DFT results

Crystal  Space group  Case  Method  Remark  Result
monoclinic Co$_{3}$Li$_{4}$OF$_{8}$  Cm  +2% equibiaxial strain in (100), other strain components zero  DFT-PBEsol  doubtful: the gap is so narrow that the bands may be inverted  hole mass (harmonic mean over directions) 2.077 m_e
rhombohedral ordered Mg$_{0.2}$Zn$_{0.8}$S$_{0.8}$Se$_{0.2}$  R3m  +1.5% equibiaxial strain in (10$\bar{1}$0), other strain components zero  DFT-PBEsol  -  hole mass (harmonic mean over directions) 0.399 m_e; energy relative to the unstrained cell 4.155 meV/atom; mean in-plane stress, positive in tension 2.310 GPa
monoclinic Al$_{2}$GaIn$_{3}$N$_{6}$  Cm  -  PET-OMat-S (machine-learned potential)  -  bulk modulus 144 GPa
AlInGa2O6  R3  -  SevenNet-l3i5 (machine-learned potential)  -  shear modulus (Hill average) 84.83 GPa; Young's modulus (Hill average) 221.2 GPa; elastic constant C11 341.8 GPa; elastic constant C12 159.1 GPa; elastic constant C13 103.8 GPa; elastic constant C33 289.2 GPa
tetragonal TaBiLaKO$_{6}$  P4mm  -  DFT-PBE  -  calculated smallest direct gap 1.610 eV
rhombohedral PbSi$_{9}$  R3m  -  DFT-r2SCAN  -  calculated band gap 0.0 eV
tetragonal Tl$_{3}$GeF$_{7}$  P4/mbm  +1.6% equibiaxial strain in (001), other strain components zero  PET-MAD-S 1.6 (machine-learned potential)  -  energy relative to the unstrained cell 1.801 meV/atom; mean in-plane stress, positive in tension 1.013 GPa
orthorhombic ZnAgF$_{3}$  Cmcm  under 16 GPa  DFT-PBE  -  calculated band gap 1.3 eV
rhombohedral ZrSi$_{2}$N$_{4}$  R3m  +3.6% equibiaxial strain in (0001)  HSE06@PBE  -  calculated smallest direct gap 3.618 eV
cubic TlAs  Pm$\bar{3}$m  -  PBEsol+SOC  -  calculated band gap 0.0 eV
SrCd2As2  P-3m1  -1.2% biaxial strain in the (0001) plane  HSE06@PBE  -  calculated band gap 0.9 eV
PtFeCo  I4mm  -  DFT-PBE  -  volume 13 Å³ per atom
cubic ordered Mg$_{0.5}$Cd$_{0.5}$Ga$_{2}$O$_{4}$  F$\bar{4}$3m  -  PBEsol+D3  doubtful: it includes the strain energy of another functional's geometry  formation energy -2.0 eV per atom
triclinic ordered GaP$_{0.25}$As$_{0.25}$Sb$_{0.5}$  P1  -  DFT-PBE  -  volume 26 Å³ per atom
hexagonal close-packed Ti  -  -  RPBE  -  density of states within about 0.2 eV of the Fermi level 1.106 states/eV per atom; mean Fermi velocity 2.703 10⁵ m/s
orthorhombic Ti$_{2}$LuNaO$_{6}$  Amm2  -  DFT-HSE06  -  calculated band gap 4.0 eV
cubic Sr$_{2}$NaO$_{6}$Br  Fm$\bar{3}$m  at the lattice parameters of NaSr$_{2}$O$_{6}$I  DFT-PBEsol  doubtful  hole mass (harmonic mean over directions) 1.528 m_e
hexagonal Zr$_{2}$N$_{2}$S  P6$_{3}$/mmc  under uniaxial strain of +3% in the [1$\bar{1}$00] direction, other dimensions fixed  DFT-r2SCAN  -  calculated smallest direct gap 1.911 eV
Cs2AuInCl6  Pmn21  at 4 GPa  HSE06@PBE  -  calculated band gap 2.2 eV
rhombohedral Fe$_{3}$SO$_{6}$  R3  -  DFT-PBEsol  -  volume 12 Å³ per atom
tetragonal GeSc$_{2}$Te$_{4}$  I$\bar{4}$m2  -  DFT-PBEsol  without LO-TO splitting  highest zone-center phonon 225 cm⁻¹
MgAg2SnS4  I-4  -  PET-OMAD-S (machine-learned potential)  -  shear modulus (Hill average) 16.39 GPa; Young's modulus (Hill average) 44.87 GPa; elastic constant C11 69.78 GPa; elastic constant C12 51.93 GPa; elastic constant C13 50.27 GPa; elastic constant C33 70.12 GPa
monoclinic SnGa$_{2}$Cd$_{3}$O$_{8}$  Cm  +2.4% equibiaxial strain in (001), other strain components zero  DFT (LDA)  -  electron effective mass 0.13 electron masses
tetragonal ScRuBi$_{2}$O$_{6}$  P4/mmm  under 8 GPa  DFT-PBE  -  magnetic moment 0.1 μB per atom